Computed values

In₃Ag₄Sb (Cmmm) by DFT (PBEsol) (remark: doubtful) → density of states within about 0.2 eV of the Fermi level 0.404 states/eV per atom